r2SCAN+rVV10 predicts that a full inhibitor layer of trichloro(propyl)silane (bound by Si(nPr)Cl3 → SiC3H7Cl2* + Cl*) on clean TiN(100) (1.78 nm² cell, 1.7 molecules per nm²) (remark: its electronic state is in doubt) has a mean length of the Si-Ti bonds to the surface of 2.62 Å, a mean length of the Cl-Ti bonds to the surface of 2.66 Å, a mean Bader charge of a molecule's largest adsorbed fragment of -0.54 e and a change in the cell's dipole moment from the uninhibited surface (positive if its positive end points outward) of -1.52 e Å.